Computed values

[PBE0-D3(BJ)] gaseous [Ta(NMe2)5]2: smallest Ta-N interatomic distance, central atom to ligand = 1.981 Å, largest Ta-N separation between central Ta and a ligand N = 2.039 Å, intrinsic atomic orbital charge on the central Ta = 1.53 e, net Bader charge on the Ta center = 2.69 e, M–M distance, where M is the central atom = 6.661 Å
[r²SCAN] hexagonal TaN in P6̄m2, isostructural with WC, tensile axis [0001], superposed isotropic tensile stress held at 2 GPa, remaining stresses relaxed, stress and strain with respect to the hydrostatically expanded crystal (remark: past the first instability in r2SCAN): minimum Ta–N distance at maximum stress among atoms that are neighbors in the unstrained crystal = 2.54 Å, d_max(Ta–N) at peak stress over pairs that are neighbors at zero strain = 2.54 Å
[ωB97X-D3(BJ)] gaseous Ta(NtBu)(NH2)3⁻, doublet, anion of: triamido(tert-butylimido)tantalum (remark: the ion is at best metastable): length of the shortest bond between central Ta and ligand N = 1.824 Å, maximum Ta–N distance (central atom to ligand) = 2.077 Å, min ∠N-Ta-N = 82 degrees, largest N–Ta–N bond angle = 117 degrees
[ωB97X-D3(BJ)] gaseous Ta(NH2)5⁺, doublet, cation of: pentaamidotantalum: length of the shortest bond between central Ta and ligand N = 1.954 Å, maximum Ta–N distance (central atom to ligand) = 2.323 Å, min ∠N-Ta-N = 80 degrees, largest N–Ta–N bond angle = 178 degrees
[ωB97X-D3(BJ)] gaseous Ta(NtBu)(NEtMe)3⁻, doublet, anion of: (tert-butylimido)tris(ethylmethylamido)tantalum (TBTEMT) (remark: the ion is at best metastable): length of the shortest bond between central Ta and ligand N = 1.828 Å, maximum Ta–N distance (central atom to ligand) = 2.092 Å, min ∠N-Ta-N = 89 degrees, largest N–Ta–N bond angle = 126 degrees
[PBE0-D3(BJ)] gaseous Ta(NtBu)(NMe2)3: smallest Ta-N interatomic distance, central atom to ligand = 1.770 Å, largest Ta-N separation between central Ta and a ligand N = 1.995 Å, intrinsic atomic orbital charge on the central Ta = 1.39 e, net Bader charge on the Ta center = 2.56 e
[ωB97X-D3(BJ)] gaseous Ta(NH2)3⁻, doublet, anion of: triamidotantalum (remark: more diffuse functions might bind the anion more; the ion is at best metastable): length of the shortest bond between central Ta and ligand N = 2.017 Å, maximum Ta–N distance (central atom to ligand) = 2.025 Å, min ∠N-Ta-N = 118 degrees, largest N–Ta–N bond angle = 121 degrees